First-principles data

Formula  Space group  Case  Theory  Remark  Result
Hf4ZrS9Se  P3m1  neutral Hf interstitial, 60-atom cell  DFT-PBEsol  doubtful  net spin magnetisation per cell 0.000 μB
Ba1 Cu2 O2  I4₁/amd  As substitutional on O, substitution level 1/12  LDA+U  -  net spin magnetisation per cell 0.998 μB; largest local spin magnetic moment μ_spin 0.333 μB
Rb2K4SbBi  P-6m2  Sr substituting for Rb (next to 3 Bi and 6 K), 12.5% Sr  DFT (r2SCAN)  doubtful: the moment doesn't fit the electron count, so bands are partly filled on this k-mesh  net spin magnetisation per cell 0.750 μB; largest local spin magnetic moment μ_spin 0.047 μB
Cl1 F3 K2 Pd1  Amm2  In substitutional on Pd, substitution level 1/4  DFT (r2SCAN)  -  net spin magnetisation per cell 1 μB; largest local spin magnetic moment μ_spin 0.760 μB
tetragonal strontium titanium oxide  I4/mcm  Rh substitutional on Sr, substitution level 1/8  DFT-PBEsol  -  net spin magnetisation per cell 3 μB; largest local spin magnetic moment μ_spin 2.094 μB
barium orthotitanate (Ba₂TiO₄)  P2₁/c  Cs substitutional on Ba (6-fold site), substitution level 1/8  DFT-PBEsol  -  net spin magnetisation per cell 1 μB; largest local spin magnetic moment μ_spin 0.370 μB
Na2TlSbI6  R3  neutral I vacancy (site 2 of 2), 30-atom cell  DFT-PBEsol  -  net spin magnetisation per cell 1 μB; largest local spin magnetic moment μ_spin 0.439 μB
lithium superoxide (LiO₂)  P2₁/c  neutral vacancy on the O sublattice (4-fold site), 24-atom host supercell  hybrid DFT (HSE06)  -  net spin magnetisation per cell 2 μB; largest local spin magnetic moment μ_spin 0.533 μB
pyrite-type stannic oxide  -  Mo substitutional on Sn, with 12.5% molybdenum  r²SCAN+D3(BJ)  -  net spin magnetisation per cell 1.969 μB; largest local spin magnetic moment μ_spin 1.294 μB
K1 O8 P2 Sb1  R3̄  N substitutional on O (4-fold site), substitution level 1/32  DD-RSH-CAM  -  net spin magnetisation per cell 1 μB; largest local spin magnetic moment μ_spin 0.674 μB
ordered ZrI₂.₅Cl₀.₅  Amm2  Te substitutional on I (site 2 of 3), with 20% tellurium  r²SCAN+D3(BJ)  doubtful  net spin magnetisation per cell 0.500 μB; largest local spin magnetic moment μ_spin 0.142 μB
Al11 N12 Na1  P1  middle dopant–dopant configuration  DFT (r2SCAN)  doubtful  net spin magnetisation per cell 4 μB
Ca3CuRhO6  C2/c  neutral Li interstitial, 44-atom cell  vdW-DF2  doubtful: the run may have ended in a false, metastable or unconverged electronic or spin state  net spin magnetisation per cell 0.169 μB; largest local spin magnetic moment μ_spin 0.438 μB
Cl5 Cs2 Sc1  P4/mmm  Hf substitutional on Sc, substitution level 1/4  vdW-DF2  -  net spin magnetisation per cell 1 μB; largest local spin magnetic moment μ_spin 0.350 μB
Bi1 F6 Rb3  R3  neutral vacancy on the Rb sublattice (site 1 of 3), 30-atom host supercell  DFT-PBEsol  -  net spin magnetisation per cell 1 μB; largest local spin magnetic moment μ_spin 0.167 μB
Ba3HfSn2O9  P-3m1  In substituting for Sn, 1 in 6  hybrid DFT (HSE06)  doubtful  net spin magnetisation per cell 0.976 μB
tetragonal hafnium dioxide  -  W substitutional on Hf, with 12.5% tungsten  r²SCAN+rVV10  -  net spin magnetisation per cell 2 μB; largest local spin magnetic moment μ_spin 1.095 μB
B2 F8 V1  C2/m  O substitutional on F (site 3 of 3), with 12.5% oxygen  rVV10  -  net spin magnetisation per cell 2 μB; largest local spin magnetic moment μ_spin 1.541 μB
β-Ga2Se3  Cc  Nb substituting for Ga (site 2 of 2), 1 in 12  r²SCAN+D3(BJ)-ATM  -  net spin magnetisation per cell 2 μB; largest local spin magnetic moment μ_spin 1.217 μB
ordered Hf₀.₇₅Zr₀.₂₅Fe  P4/mmm  Co substitutional on Fe (next to 4 Hf and 4 Zr), substitution level 1/16  DFT-PBEsol  doubtful  net spin magnetisation per cell 1.565 μB
wolframite nickel(II) tungstate  -  Bi substitutional on Ni, substitution level 1/4  DFT (r2SCAN)  not the ground state  net spin magnetisation per cell 5 μB; largest local spin magnetic moment μ_spin 1.608 μB
wolframite-type scandium tantalate  -  Al substitutional on Ta, substitution level 1/4  DFT (r2SCAN)  -  net spin magnetisation per cell 2 μB; largest local spin magnetic moment μ_spin 0.740 μB
GST124 (GeSb₂Te₄)  R3m  vanadium substitutional on Ge, substitution level 1/4  DFT (r2SCAN)  -  net spin magnetisation per cell 3 μB; largest local spin magnetic moment μ_spin 2.684 μB
Sr3Hf3HO8  I4  far pair  DFT-PBEsol  doubtful: the moment doesn't fit the electron count, so bands are partly filled on this k-mesh  net spin magnetisation per cell 1.137 μB; largest local spin magnetic moment μ_spin 0.087 μB
TaFe2Al  P4/mmm  Si substituting for Al, 1 in 8  SOGGA  doubtful  net spin magnetisation per cell 0.364 μB; largest local spin magnetic moment μ_spin 0.031 μB
Cs3 F6 Ir1  C2/m  Ba substitutional on Cs (6-fold site), substitution level 1/9  vdW-DF-cx  -  net spin magnetisation per cell 1 μB; largest local spin magnetic moment μ_spin 0.810 μB
M-yttrium niobate  -  Ga substitutional on Nb, substitution level 1/4  TPSS  -  net spin magnetisation per cell 2.015 μB; largest local spin magnetic moment μ_spin 0.580 μB
Na1 O6 Sr3 Ta1  R3̄c  neutral Ta-on-Na antisite defect, 44-atom host supercell  DFT-PBEsol  -  net spin magnetisation per cell 2 μB; largest local spin magnetic moment μ_spin 0.608 μB
As2 Ba2 Mn2 O1  C2/m  S substitutional on O, substitution level 1/4  DFT (r2SCAN)  -  net spin magnetisation per cell 0.000 μB; largest local spin magnetic moment μ_spin 3.970 μB
thortveitite-type scandium disilicate  -  neutral vacancy on the Sc sublattice, 33-atom host supercell  DFT (r2SCAN)  -  net spin magnetisation per cell 3 μB; largest local spin magnetic moment μ_spin 0.571 μB
Ga3Al4P7  R3  neutral Ga vacancy, 28-atom cell  DFT (LDA)  doubtful: the moment doesn't fit the electron count, so bands are partly filled on this k-mesh  net spin magnetisation per cell 2.778 μB; largest local spin magnetic moment μ_spin 0.552 μB
CTAS (Ca₃Al₃Si₂TaO₁₄)  -  Ge substitutional on Al, substitution level 1/9  BEEF-vdW  doubtful: the cell isn't fully relaxed  net spin magnetisation per cell 0.999 μB; largest local spin magnetic moment μ_spin 0.288 μB